According to DFT (r2SCAN), S-doped 4H-SiC (P6₃mc, 3.0×10²¹ cm⁻³, 6.25% of C sites substituted) (dopants neutral and periodically arranged, hexagonal-site dopant beside 4 Si, cell fixed at undoped r2SCAN, Wyckoff site symmetry 3m) (remark: not checked against measurements; the structure may be peculiar to so small a cell; another form is close in energy, and other methods may prefer it) has a mean nearest-neighbor distance of S of 2.246 Å, a shortest nearest-neighbor distance of S of 2.143 Å, a longest nearest-neighbor distance of S of 2.280 Å, a displacement of S from the lattice site of 0.07 Å, a mean nearest-neighbor distance of the replaced atom in the undoped host of 1.886 Å and a mean linear lattice strain if the cell were freed of 1.113 %.